orthorhombic Rb3AuPb4 [Imm2]
functional: r2SCAN+rVV10
net magnetic moment: 0.00 μB/atom